Calculations on the gas-phase dissociative ionization e⁻ + RuO2Cl2 → RuO2Cl + Cl⁺ + 2 e⁻ with CCSD(T)//ωB97X-D3(BJ) (remark: not checked against measurements; some of this molecule's thresholds have a large triples correction) yield a thermochemical threshold E$_{th}$(0 K) of 15.20 eV. With CCSD(T)//ωB97X-D3(BJ), we obtain for the gas-phase ion-pair formation e⁻ + AlH3(OMe2) → AlH3⁻ + Me2O⁺ + e⁻ (remark: not checked against measurements) a thermochemical threshold E$_{th}$(0 K) of 10.55 eV. With RPBE//rev-vdW-DF2, we obtain for the reaction AlF2* → AlF* + F* on Al/Rh-terminated RhAl(110) an energy barrier for the surface reaction from the adsorbed initial state of 0.79 eV. With r2SCAN, we obtain for the hydrogen–carbon complex ($\mathrm{H_{i}}$–$\mathrm{C_{Si}}$) in beta-Si$_{3}$N$_{4}$ (net spin 1 μB at charge -2 and 0 μB at charge -3, in a metastable form at charge -3) (remark: it has rearranged away from the named sites; one charge is never the lowest (negative U); such energies were too low in their lab check) a vertical electron photoionization energy of the defect in charge state -3 of 2.98 eV and a vertical luminescence energy for valence-band hole capture, initial defect charge -3 of 2.01 eV.